gaseous OsCl3, name: osmium trichloride by PBE0-D3(BJ)//ωB97X-D3(BJ) => electronic energy of the S = 1/2 state relative to the S = 3/2 state 0.50 eV
gaseous Ti(NH3)⁺, quartet, cation of: amminetitanium by B2GP-PLYP-D3(BJ)//ωB97X-D3(BJ) (remark: the doublet is spin-contaminated, so the true gap may differ much) => electronic energy of the S = 1/2 state relative to the S = 3/2 state 0.45 eV